formula  space group  case  method  remark  result
Co<sub>8</sub>WNb<sub>2</sub>Ta  P3m1, trigonal  -  r2SCAN  -  lattice constant a 4.695 Å; lattice constant c 7.673 Å
Ni<sub>3</sub>IrCo<sub>2</sub>GeSi<sub>5</sub>  Pmm2, orthorhombic  -  MACE-MPA-0 (machine-learned potential)  -  formation energy -0.38 eV per atom
AlGaIn2N2P2  P1, no. 1  -  LDA  doubtful: it includes the strain energy of another functional's geometry  formation energy -0.39 eV per atom
BiMgCs(100) surface  P4/nmm, tetragonal  12.5 Å film  BLYP+D3(BJ)  -  ionization energy 2.50 eV
NbHf<sub>2</sub>TiC<sub>4</sub>  R3m, rhombohedral  -  PBEsol  without LO-TO splitting  highest zone-center phonon 709 cm⁻¹
Cu<sub>4</sub>BaP<sub>2</sub>  R-3m, rhombohedral  -  r2SCAN+SOC  -  density of states within about 0.2 eV of the Fermi level 0.238 states/eV per atom
Cu2BiO4  C2/c  Sb substituting for Bi, 1 in 4  vdW-DF-cx  doubtful: it includes the strain energy of another functional's geometry  substitution energy 0.47 eV
InScS<sub>2</sub>(11-20) surface  P6<sub>3</sub>/mmc, hexagonal  7.3 Å film  PBEsol  -  surface energy 0.64 J/m²
ordered Ta<sub>0.5</sub>Nb<sub>0.5</sub>C(100) surface  P4/nmm, tetragonal  9.4 Å film  r2SCAN  -  mean distance to the nearest neighbour 2.155 Å; distance between the film's outermost nuclei 7.923 Å; shortest distance between two atoms 2.087 Å
AlAu(001) surface  P4/nmm, tetragonal  10.5 Å film  rMS-RPBEl  doubtful  work function 4.14 eV
Pd<sub>2</sub>Cr<sub>3</sub>  -  (110) slab, about 8 Å thick, with Ta for the outermost Cr  rev-vdW-DF2  doubtful  work function 4.84 eV
Ni<sub>3</sub>PtCo  I4mm, tetragonal  -  HSE06  doubtful: it includes the strain energy of another functional's geometry  formation energy -0.10 eV per atom